With r²SCAN+rVV10, we obtain for Bi2SnS4 (Pnma) a dNN(Sn–S) of 2.65 Å and a dNN(Bi–S) of 2.69 Å.